## MgO (Fm-3m), C on O's site, net spin 1 μB at charge +3 and 2 μB at charge +2, in a metastable form at charge +2
HISS results
remark: it has rearranged away from the named sites; one charge is never the lowest (negative U); from an extrapolated curve; such barriers missed their lab check, and real ones can be far lower
height of the crossing point above the initial-state minimum in the configuration coordinate diagram, electron capture at q = +3: 0.40 eV

## diamond cubic silicon, Sb–Pt defect pair (Sb_Si–Pt_Si), total magnetic moment 0 μB for q = +1 and 1 μB for q = 0
r2SCAN results
remark: the carrier changes its orbital on the way; from an extrapolated curve; such barriers missed their lab check, and real ones can be far lower
height of the crossing point above the initial-state minimum in the configuration coordinate diagram, electron capture at q = +1: 0.19 eV

## 4H-silicon carbide (P63mc), vacancy–Mg defect pair (V_Si–Mg_Si), kk configuration on Si sites, total magnetic moment 0 μ_B for q = 0 and 1 μ_B for q = -1, metastable configuration for q = 0
r2SCAN results
remark: the same atoms are lower as another defect; may be a broken-symmetry spin state; from an extrapolated curve; such barriers missed their lab check, and real ones can be far lower
classical hole-capture energy barrier from the crossing of the configuration-coordinate curves, initial charge -1: 0.11 eV

## monoclinic zirconia, native O interstitial (O_i), total magnetic moment 0 μB for q = +2 and 1 μB for q = +1
HSE06 results
remark: a lower electronic state was found; one charge is never the lowest (negative U); the carrier changes its orbital on the way; the host also self-traps holes; such barriers missed their lab check, and real ones can be far lower
classical hole-capture energy barrier from the crossing of the configuration-coordinate curves, initial charge +1: 0.17 eV

## monoclinic HfO2 (P21/c), Mg on Hf's site next to a vacancy of O, on the O site with 3 Hf neighbours at a mean 2.08 Å, net spin 0 μB at charge +2 and 1 μB at charge +1
r2SCAN results
remark: one charge is never the lowest (negative U); one vibration describes it poorly; the host also self-traps holes; such barriers missed their lab check, and real ones can be far lower
classical hole-capture energy barrier from the crossing of the configuration-coordinate curves, initial charge +1: 0.74 eV

## quartz (silica) (P3221), P–B defect pair (P_Si–B_Si), M_tot = 1 μ_B at q = +1, M_tot = 0 μ_B at q = 0, metastable state at q = 0
HISS results
remark: such barriers missed their lab check, and real ones can be far lower
classical hole-capture energy barrier from the crossing of the configuration-coordinate curves, initial charge 0: 0.00 eV
Marcus barrier for hole capture in charge state 0: 0.02 eV

## rutile tin dioxide (P42/mnm), In-on-Sn substitution (In_Sn), total magnetic moment 2 μB for q = +1 and 1 μB for q = 0
HISS results
remark: such barriers missed their lab check, and real ones can be far lower
height of the crossing point above the initial-state minimum in the configuration coordinate diagram, electron capture at q = +1: 0.48 eV
Marcus activation energy for electron capture by the defect in charge state +1: 0.51 eV
classical hole-capture energy barrier from the crossing of the configuration-coordinate curves, initial charge 0: 0.04 eV
Marcus barrier for hole capture in charge state 0: 0.04 eV

## anatase (titanium dioxide), Cu-on-Ti substitution (Cu_Ti), total magnetic moment 3 μB for q = 0 and 2 μB for q = -1
r2SCAN results
remark: the same atoms are lower as another defect; from an extrapolated curve; such barriers missed their lab check, and real ones can be far lower
height of the crossing point above the initial-state minimum in the configuration coordinate diagram, electron capture at q = 0: 0.63 eV
Marcus activation energy for electron capture by the defect in charge state 0: 0.77 eV

## sapphire (alumina), Li-on-Al substitution (Li_Al), total magnetic moment 2 μB for q = +2 and 1 μB for q = +1
r2SCAN results
remark: the spin is unsure; one charge would lose its carrier to a band; from an extrapolated curve; such barriers missed their lab check, and real ones can be far lower
classical hole-capture energy barrier from the crossing of the configuration-coordinate curves, initial charge +1: 0.31 eV
Marcus barrier for hole capture in charge state +1: 0.31 eV

## HZO (HfZrO4) (Pc), zirconium–oxygen divacancy (V_Zr–V_O), O site, CN = 2 Hf + 1 Zr, ⟨d⟩ = 2.11 Å, M = 0 μB (q = +2) and 1 μB (q = +1), metastable geometry for q = +2
r2SCAN results
remark: a lower electronic state was found; one charge would lose its carrier to a band; one vibration describes it poorly; from an extrapolated curve; such barriers missed their lab check, and real ones can be far lower
height of the crossing point above the initial-state minimum in the configuration coordinate diagram, electron capture at q = +2: 1.04 eV

## bixbyite In2O3 (Ia-3), Au on In's site, on the In site with 6 O neighbours at a mean 2.18 Å, net spin 0 μB at charge +2 and 1 μB at charge +1
DD-r²SCAN results
remark: one charge is never the lowest (negative U); the carrier changes its orbital on the way; the host also self-traps holes; such barriers missed their lab check, and real ones can be far lower
classical hole-capture energy barrier from the crossing of the configuration-coordinate curves, initial charge +1: 0.04 eV
Marcus barrier for hole capture in charge state +1: 0.03 eV